Calculated properties

Calculations on polar orthorhombic Hf$_{0.5}$Zr$_{0.5}$O$_2$ with Ge substituting for 18.8% of the cations (stress-free, one quasi-random Hf13Zr13Ge6O64 cell, uniform polarization reversal with oxygen crossing the cation planes, through Pbcm) with r2SCAN+rVV10 (remark: this method missed its lab check; the polar phase is strongly distorted; real films switch at far lower fields) yield a homogeneous-switching coercive field from the path's steepest slope, forward of 23.0 MV/cm and a backward intrinsic coercive field (maximum-slope estimate from the switching path) of 19.3 MV/cm. Calculations on B trapped at a vacancy of Ta in tantalum nitride (TaN) (space group P$\bar{6}$m2) with r2SCAN+rVV10 on rescaled r2SCAN geometries (remark: not checked against measurements) yield a log₁₀ c$_v$ for 50% B trapping at 100 °C (c$_v$ in vacancies per host atom) of -57.3, a log₁₀ c$_v$ for 50% B trapping at 400 °C (c$_v$ in vacancies per host atom) of -32.0 and a log₁₀ c$_v$ for 50% B trapping at 800 °C (c$_v$ in vacancies per host atom) of -20.2.